{"compound": "WS₂", "system": "freestanding sheet, +2% biaxial strain in its plane", "method": "PET-OMat-S+D3(BJ) (machine-learned potential)", "remark": "without LO-TO splitting", "highest zone-center phonon frequency [cm-1]": 423}
{"compound": "Ni₃MgO₄", "space_group": "Pm3̄n", "method": "DFT (PBE)", "remark": "without LO-TO splitting", "highest zone-center phonon frequency [cm-1]": 620}
{"compound": "MnZnO2", "space_group": "I41/amd", "method": "MACE-MPA-0 (machine-learned potential)", "remark": "without LO-TO splitting", "highest zone-center phonon frequency [cm-1]": 406}
{"compound": "Al₂InGaS₆", "space_group": "R3", "method": "SevenNet-0+D3(BJ) (machine-learned potential)", "remark": "without LO-TO splitting", "highest zone-center phonon frequency [cm-1]": 375}